{"compound": "w-CoO(0001) with a bridging OH density of 5.7 × 10¹⁴ cm⁻² (Co native oxide model)", "system": "reaction OH* + AcOH → OAc* + H2O (AcOH = acetic acid), 1.40 nm² cell, gas at 10 Pa", "method": "transition-state theory on rev-vdW-DF2//r²SCAN+rVV10", "remark": "this method missed its lab check on sticking probabilities; an upper limit; no saddle was found; this method nearly closes the oxide's gap; with estimated vibrations", "lg(r_net / s⁻¹) per site, competing pathways excluded, T = 150 °C": 4.5, "lg(r_net / s⁻¹) per site, competing pathways excluded, T = 250 °C": 4.5, "lg(r_net / s⁻¹) per site, competing pathways excluded, T = 350 °C": 4.4, "lg(r_net / s⁻¹) per site, competing pathways excluded, T = 450 °C": 4.4}
{"compound": "amorphous Si3N4 with surface densities of 4.3 NH2 and 4.3 NH per nm²", "system": "reaction N-H* + Ru(EtCp)2 → N-Ru(EtCp)* + EtCpH (Ru(EtCp)2 = bis(ethylcyclopentadienyl)ruthenium), 1.16 nm² cell", "method": "r²SCAN+rVV10", "remark": "one patch of a glass that a learned potential made; the slab has a lower form", "QTAIM charge of the reacting N atom at the transition state [e]": -1.56, "QTAIM charge of the reacting H atom at the transition state [e]": 0.29, "QTAIM charge of the reacting Ru atom at the transition state [e]": 0.79}
{"compound": "BH3 on clean monoclinic HfO2(-111)", "system": "coverage 0.76 per nm², intact", "method": "rev-vdW-DF2//r²SCAN+rVV10", "remark": "not checked against measurements; counts from the monomer, though the vapour can be largely dimers", "adsorption energy (negative if bound) [eV]": -2.16}
{"compound": "amorphous InGaZnO4", "system": "O atom (bonded to 2 Ga and 1 Zn at 1.88 to 1.94 Å), defect-free, quenched sample 3", "method": "LAK on r²SCAN geometries", "remark": "such values missed their lab check; a learned potential made the glass", "¹⁷O quadrupole coupling C_Q (eQV_zz/h) [MHz]": 4.92}
{"compound": "Si(111):H with one H per top Si", "system": "etch step (*Si)2SiF2 + HF(g) → (*Si)SiF3 + *SiH (HF breaking the Si-Si back bond; once the site has reacted with 1 HF), 1.15 nm² cell", "method": "rev-vdW-DF2//r²SCAN+rVV10", "remark": "r2SCAN+rVV10 missed its lab check on barriers", "Ea from the adsorbed state [eV]": 1.23, "transition state energy with respect to the separated reactants [eV]": 0.98, "activation energy of the reverse reaction [eV]": 2.05}
{"compound": "gaseous ZnMe(OSiMe3)", "system": "name: methyl(trimethylsiloxo)zinc", "method": "r²SCAN-D4//ωB97X-D3(BJ)", "remark": "not checked against measurements", "first vertical ionization energy [eV]": 9.04, "AIE [eV]": 8.50}
{"compound": "α-quartz silica", "system": "Ag in an interstitial position (Ag_i), charge +2, spin 1/2, about C2 symmetry, nucleus: O with 2 Si at 1.64 to 1.66 Å and 1 Ag at 2.41 Å, 2.41 Å from the atom with the most spin, mean of 2 alike", "method": "DD-PBE0 on HSE06 geometries", "¹⁷O isotropic hyperfine coupling constant [MHz]": -20.6, "¹⁷O axial hyperfine parameter b with A∥ = a + 2b [MHz]": -8.41, "¹⁷O CQ [MHz]": -4.91, "spin density integrated over the atom's Voronoi cell [electrons]": 0.042}
{"compound": "*BHF → *BF + *H over Pt(111)", "method": "RPBE//rev-vdW-DF2", "remark": "not checked against measurements", "ΔE_rxn (species adsorbed separately) [eV]": -1.30}
{"compound": "Ag (silver)", "space_group": "Fm-3m", "system": "Hf_Ag at the ISF on the (111) plane", "method": "RPBE on rescaled r²SCAN geometries (VASP)", "remark": "not checked against measurements", "segregation energy at the site closest to the fault plane (negative = bound) [eV]": 0.021, "E_seg at the most stable site near the fault, negative for binding [eV]": 0.004}
{"compound": "bare copper(111)", "system": "benzoic acid adsorbed, 0.88 nm² cell, gas at 10 Pa", "method": "transition-state theory on rev-vdW-DF2//r²SCAN+rVV10", "remark": "this method missed its lab check on desorption", "log10 θeq of the intact molecule at 250 °C, neglecting reactions": -7.1}
{"compound": "single Sb adatom on a free-standing pristine 1H-NbS2 monolayer", "system": "where it lands", "method": "rev-vdW-DF2", "remark": "the same calculation in r2SCAN+rVV10 missed its lab check", "magnitude of z relative to the sheet midplane [Å]": 2.99}
{"compound": "the aqueous cleavage of the Si-O bond of Si(OH)F2-OSiH3 (a cluster model of SiO2) by acetic acid", "system": "3 further explicit waters, etchant at 1 mol/L, associative path", "method": "LC-ωPBE-D3(BJ)/SMD//B3LYP-D4", "remark": "this method missed its lab check", "Gibbs free energy barrier at 25 °C (largest rise from the reactants or any preceding minimum) [kJ mol⁻¹]": 78.5, "log10 of the reaction rate per bond in 1/s from the Eyring equation at 25 °C with 1 M etchant": -1.0}
{"compound": "wurtzite Al0.83Sc0.17N with Lu on 4.17% of the cation sites", "system": "stress-free, one quasi-random Al38Sc8Lu2N48 cell", "method": "HSE06 on r²SCAN+rVV10 geometries", "remark": "this method missed its lab check", "computed Eg (counting any defect levels) [eV]": 5.06}
{"compound": "second transition state in the aqueous oxidation of the Si-Si bond of Si(OH)F-Si on an edge of a ten-atom cage cut from silicon and capped with H, as on a (100) face (a cluster model of silicon) by HO2⁻", "system": "3 further explicit waters, etchant at 1 mol/L, multistep oxidation; at this point: Si-O forms, Si-Si breaks, O-O breaks and H transfer", "method": "B3LYP-D4/C-PCM", "Si–Si(leaving group) distance [Å]": 2.491, "imaginary frequency (absolute value) [cm-1]": 371}
{"compound": "amorphous 1:1:2 indium-gallium-zinc oxide", "system": "Zn atom (bonded to 4 O; 3.61 Å from the defect) at interstitial H (charge +1; as a hydroxyl; nearest metals Ga at 2.3 Å, Zn at 2.4 Å, Zn at 2.5 Å, Zn at 2.6 Å and In at 3.1 Å)", "method": "HSE06 on r²SCAN geometries", "remark": "such values missed their lab check; a learned potential made the glass", "⁶⁷Zn C_Q [MHz]": 15.9}
{"compound": "bare TiN(100)", "system": "reaction [C2H3O2]* + HfCl4 → Cl* + [C2H3O2]HfCl3* at a full inhibitor layer of acetic acid (bound by AcOH → C2H3O2* + ½ H2; 5.6 per nm²), 1.78 nm² cell, gas at 10 Pa", "method": "transition-state theory on rev-vdW-DF2//r²SCAN+rVV10", "remark": "not checked against measurements; from a constrained structure, not a true saddle; in the adsorbed product the ligand only bridges to the surface; other bonds change too; with estimated vibrations", "lg(r_net / s⁻¹) per site, competing pathways excluded, T = 150 °C": -15.8, "lg(r_net / s⁻¹) per site, competing pathways excluded, T = 250 °C": -13.0, "lg(r_net / s⁻¹) per site, competing pathways excluded, T = 350 °C": -11.1}
{"compound": "monoclinic zirconia", "system": "Rh-on-Zr substitution (Rh_Zr), net spin 3 μB at charge +2 and 2 μB at charge +1", "method": "HSE06 hybrid DFT", "remark": "the same atoms are lower as another defect; the host also self-traps holes; such barriers missed their lab check, and real ones can be far lower", "classical hole capture barrier at charge +1 from the configuration coordinate diagram [eV]": 0.09}
{"compound": "one Cs atom on free-standing graphene with a single C vacancy whose 3 rim atoms are replaced by N", "method": "r²SCAN+rVV10", "remark": "not checked against measurements; assumes that the spin changes freely", "through-plane migration barrier across the sheet from the landing site [eV]": 11.51}
{"compound": "dissociative electron attachment to gas-phase NbF2Cl yielding F⁻ and NbFCl", "method": "r²SCAN-D4//ωB97X-D3(BJ)", "remark": "not checked against measurements", "0 K thermochemical threshold energy [eV]": 2.63}
{"compound": "an O vacancy near the interface of Hf0.5Zr0.5O2/SiO2 on Si(001)", "system": "0.8 Å into the amorphous SiO2 from interface 3, the second interface of SiO2 with Hf0.5Zr0.5O2, at a site bonded to 1 Hf + 1 Si + 1 Zr", "method": "HISS", "remark": "one site in one model; a metastable level in HSE06; not converged with the cell's size; the same calculation in HSE06 missed its lab check", "(+2/+1) charge transition level above the Si VBM [eV]": 0.56}
{"compound": "beta-gallium oxide", "system": "N-on-O substitution (N_O), threefold (two tetrahedral Ga neighbors) O site, charge +1, N relaxed off the site", "method": "HSE06 hybrid DFT", "minimum nitrogen–oxygen separation within the combined coordination environment of N and its starting site [Å]": 1.52, "N–O bond-stretching force constant (closest O atom among the neighbours of N and of its original site) [eV/Å²]": 12.9, "interatomic distance from N to each of its 2 nearest Ga among the neighbours of N and of its original site [Å]": 1.96, "N–Ga stretching force constant for the 2 nearest Ga atoms among the neighbors of N and of its initial site [eV/Å²]": 8.6, "N–Ga distance for the 3rd nearest Ga atom among the neighbors of N and of its initial site [Å]": 2.05, "N–Ga stretching force constant for the 3rd nearest Ga among the neighbors of N and of its initial site [eV/Å²]": 5.1}
{"compound": "wurtzite Zn0.67Mg0.33O with substitutional Na on 4.17% of cations, charge-compensated by O vacancies on 2.08% of the O sublattice", "system": "stress-free, one quasi-random Zn30Mg16Na2O47 cell", "method": "r²SCAN+rVV10", "remark": "not checked against measurements", "lattice parameter a [Å]": 3.259, "c lattice parameter [Å]": 5.161}
{"compound": "amorphous TiO2 with 4.1 OH per nm²", "system": "reaction [C6H6N]* + Ru(tmm)(CO)3 → [C6H6N]Ru(tmm)(CO)2* + CO (Ru(tmm)(CO)3 = tricarbonyl(trimethylenemethane)ruthenium) at a full inhibitor layer of aniline (bound by aniline + OH* → C6H6N* + H2O; 2.7 per nm²), less one molecule per cell,, 1.46 nm² cell, gas at 10 Pa", "method": "transition-state theory on r²SCAN+rVV10", "remark": "not checked against measurements; from a constrained structure, not a true saddle; one patch of a glass that a learned potential made; with estimated vibrations", "lg(r_net / s⁻¹) per site, competing pathways excluded, T = 150 °C": -15.0, "lg(r_net / s⁻¹) per site, competing pathways excluded, T = 250 °C": -12.3, "lg(r_net / s⁻¹) per site, competing pathways excluded, T = 350 °C": -10.5}
{"compound": "the reaction NiCp(NO)(g) + Si2H6(g) → NiSi2(s) + 1/3 CpH(g) + 2/3 C2H2(g) + HCN(g) + CO(g) + 10/3 H2(g)", "method": "ωB97M-V with measured sublimation enthalpies and rev-vdW-DF2's formation energy of the solid", "remark": "this method missed its lab check", "heat of reaction at 298 K (ΔH) [eV]": -2.03}